compound & case & method & remark & result \\
\hline
N2O adsorbed on bare wurtzite ZnO(10-10) & coverage 0.75 per nm², intact & r²SCAN+rVV10 & - & adsorption energy E$_{ads}$ (negative = exothermic) -0.54 eV \\
SiMe2(NMe2)2 adsorbed on bare monoclinic ZrO2(-111) & coverage 0.75 per nm², intact & HSE06-D3//r²SCAN+rVV10 & not checked against measurements & adsorption energy E$_{ads}$ (negative = exothermic) -1.98 eV \\
H/AlN(0001) (top Al atoms 3/4 NH$_{2}$, 1/4 NH$_{3}$) & coverage of 1.00 nm⁻² & rev-vdW-DF2//r²SCAN+rVV10 & not checked against measurements; a self-trapped state could be lower; the gap nearly closes, so it's sensitive to the cell and method; the slab has an unscreened polarization field & adsorption energy E$_{ads}$ (negative = exothermic) -1.19 eV; adsorption energy E$_{ads}$, with ½ E(H$_{2}$) as the adsorbate reference 1.24 eV \\
tricarbonyl(1,3-cyclohexadiene)ruthenium adsorbed on bare α-MoO3(010) & 0.77 intact molecules per nm² & HSE06-D3//r²SCAN+rVV10 & not checked against measurements; the gap nearly closes, so it's sensitive to the cell and method & adsorption energy E$_{ads}$ (negative = exothermic) -0.48 eV \\
SiMe3(OH) adsorbed on bare CoSi2(111), ending in a Si-Co-Si trilayer & 0.91 intact molecules per nm² & r²SCAN+rVV10 & not checked against measurements & adsorption energy E$_{ads}$ (negative = exothermic) -0.95 eV \\
BCl3 adsorbed on Mo(111) & - & r²SCAN+rVV10//rev-vdW-DF2 & the same calculation in rev-vdW-DF2 missed its lab check & E$_{ads}$ (negative if bound) -2.89 eV; formation energy relative to HCl(g), BH$_{3}$(g) and H$_{2}$(g) -5.30 eV \\
clean Cu$_{2}$O(111) with adsorbed NH$_{3}$ & 0.81 intact molecules per nm² & RPBE-D3//r²SCAN+rVV10 & - & adsorption energy E$_{ads}$ (negative = exothermic) -1.57 eV \\
HF adsorbed on OH-terminated amorphous InGaZnO$_{4}$ (6.9 OH nm⁻²) & 0.86 intact molecules per nm² & r²SCAN+rVV10 & not checked against measurements; one small patch, and a learned potential made the glass; the surface is metastable, as it has a lower form; at best metastable, as a reacted form is lower in r2SCAN+rVV10; a bond of the surface opens & adsorption energy E$_{ads}$ (negative = exothermic) -0.97 eV \\
N$_{2}$ at bare θ-TaN(0001) with Ta termination & 1.12 intact molecules per nm² & rev-vdW-DF2 & the same calculation in r2SCAN+rVV10 missed its lab check; the surface is metastable, as it has a lower form & adsorption energy E$_{ads}$ (negative = exothermic) -2.73 eV \\
AlHF$_{2}$ adsorbed on the Al/Rh-terminated RhAl(110) surface & - & rev-vdW-DF2 & this method missed its lab check & E$_{ads}$ (negative if bound) -2.62 eV; formation energy relative to Al(s), HF(g) and H$_{2}$(g) -4.83 eV \\
HfCl4 adsorbed on bare Al(111) & coverage 0.91 per nm², intact & RPA@PBEsol//r²SCAN+rVV10 & not checked against measurements & adsorption energy E$_{ads}$ (negative = exothermic) -0.70 eV \\
MeSO3H adsorbed on α-cristobalite SiO2(101) with 2.4 OSiMe3 and 2.4 OH per nm² & 0.61 intact molecules per nm² & r²SCAN+rVV10 & not checked against measurements; distant slab atoms move, so it may depend on the cell's size; one of several forms of this termination & adsorption energy E$_{ads}$ (negative = exothermic) -0.81 eV \\
SiHMe3 adsorbed on β-Si3N4(0001) with 6.0 NH2 and 6.0 NH per nm² & 0.67 intact molecules per nm² & r²SCAN+rVV10 & not checked against measurements & adsorption energy E$_{ads}$ (negative = exothermic) -0.42 eV \\
ethanethiol adsorbed on clean Pt(111) & 0.94 intact molecules per nm² & vdW-DF2 & the same calculation in r2SCAN+rVV10 missed its lab check & adsorption energy E$_{ads}$ (negative = exothermic) -1.07 eV \\
HfCl4 adsorbed on Si0.5Ge0.5(100)-(2×1), with one H on each dimer atom & coverage 0.82 per nm², intact & r²SCAN+rVV10 & not checked against measurements; one random arrangement of the alloy & adsorption energy E$_{ads}$ (negative = exothermic) -0.51 eV \\
Si$_{2}$H$_{6}$ bound to the silicon-terminated (10$\bar{1}$1) face of hexagonal-phase MoSi$_{2}$ & - & rev-vdW-DF2 & this method missed its lab check & E$_{ads}$ (negative if bound) -0.39 eV; formation energy ΔE$_{f}$ with respect to gaseous SiH$_{4}$ and H$_{2}$ -0.28 eV \\